Q: What does DFT (PBEsol) give for PtIr5 (No. 123)?
A: The K0 is 367 GPa.

Q: What does DFT (PBEsol) give for AlCuAuZr (No. 216)?
A: The K0 is 147 GPa.

Task: estimate the DFT (PBEsol) result for ZnNiPtCd (No. 119).
Answer: K0 166 GPa

Q: What does DFT (PBEsol) give for Ni2LiAsP (No. 63)?
A: The K0 is 110 GPa.

Task: estimate the DFT (PBEsol) result for Al6P2AsSb3 (No. 156).
Answer: K0 64 GPa

Q: What does PET-OMAD-S+D3(BJ) (machine-learned potential) give for Sc2InYN4 (P4mm)?
A: The K0 is 192 GPa.

Q: What does PET-OMat-S (machine-learned potential) give for Zn3Be2S3Se2 (No. 160)?
A: The K0 is 70 GPa.

Q: What does SevenNet-l3i5 (machine-learned potential) give for Sr2SiGeN4 (No. 82)?
A: The K0 is 121 GPa.

Q: What does DFT (PBEsol) give for Tl2YLaTe3S (No. 6)?
A: The K0 is 29 GPa.

Task: estimate the DFT (PBEsol) result for Al2GaIn3Sb6 (No. 156).
Answer: K0 47 GPa

Task: estimate the DFT-LDA result for Ag2SrSe2 (No. 164).
Answer: K0 65 GPa

Task: estimate the DFT (PBEsol) result for Ti4AlSn (C2/m).
Answer: K0 123 GPa